Computed values

formula	symmetry	system	functional	remark	ionisation energy [eV]	observed
GaIn2ScO6 (11-20)	P-6m2	3.4 Å film	DFT-PBE	-	6.3	-
zincblende gallium mononitride (110)	-	11.1 Å film	HSE06@PBE	-	6.6	GaN (P63mc): ionisation energy 7.5 eV (p-type; sum of electron affinity and band gap)
W4S3O5	-	neutral S vacancy (site 1 of 2) in a sheet, 36-atom cell	DFT (LDA)	doubtful	5.5	-
tetragonal tin difluoride (001)	-	6.2 Å film	DFT-PBEsol	-	5.8	-